First-principles data

| crystal | space group | functional | remark | calculated band gap [eV] |
|---|---|---|---|---|
| Na4NdPu3S8 | R-3m | HSE06 | 4f levels left out | 2.31 |
| As1 Bi1 Pd4 | #15 | HSE06 | - | 0.00 |
| Li2ScSbSe4 | P2/m | HSE06 | - | 1.70 |
| LiInGa2F8 | P-3 | HSE06 | - | 4.77 |